PET-OMAD-S+D3(BJ) (machine-learned potential) gives InScBN3 (space group Cm) (remark: without LO-TO splitting) a highest optical phonon frequency at Γ of 914 cm-1.